Formula & Symmetry & experiment & Theory & Result \\
\hline
silver sulphide & Cmcm & Ag2S (P21/c): band gap = 1.06 eV & r2SCAN+rVV10 & computed band gap 1.06 eV \\
neodymium bromide & Cmcm & - & r2SCAN+rVV10 & volume 29.8 Å³/atom \\